Computed values

r²SCANh predicts that Ba4Zr3TiO12 in I4mm, no. 107 has a theoretical band gap with spin-orbit coupling of 3.96 eV, a density of 6.20 g/cm³ and an energy above competing phases of 10 meV/atom. Experiment gives GaP (sphalerite, F-43m) a band gap of 2.24 eV (298 K). derived from HSE06 and from r²SCAN's bands fitted to HSE06's (with spin-orbit coupling) gives GaP in P42/mnm, no. 136 (temperature: 300, bands: hse06, carriers: holes, doping: 19) a theoretical band gap with spin-orbit coupling of 1.83 eV.